Ga2Co21B6 (No. 225), C dopant on a B site, 1-in-6 replacement / PBEsol / substitutional energy 0.93 eV
NiSeS, N dopant on a S site in a sheet, N doping level: 25% / LDA / D(E) averaged from about 0.4 eV below to about 0.4 eV above E_F 0.633 states/eV per atom